Calculated properties

formula; symmetry; method; remark; electron effective mass [m_0]
Ge2SnCl7F; Cm, #8; vdW-DF-cx; doubtful; 0.97
Sn2PtS6; R-3; r²SCAN+D3(BJ); -; 0.98
ordered Y2Si1.5Ge0.5O7; P21, #4; LDA; -; 0.59
Cs2SiH6; P-3m1, #164; LDA; -; 0.40
SbIn3S6; P21/m; PBEsol; -; 0.36
MgBe3C4N8; I222; PBEsol; -; 0.68
AgInTeS; I212121, #24; r2SCAN; -; 0.09
Cs2PbSn2Te4; C2/m, #12; r2SCAN; -; 0.34
ordered Mg0.4Cd0.6S0.4Se0.6; Cm, #8; HISS; -; 0.19
ordered AgBTe0.25S0.25Se1.5; P1, #1; TPSS; -; 0.28
Ag2AuVSe4; P-42m; AM05+U; -; 1.72
TeAsI; P21/m, #11; rVV10; -; 0.20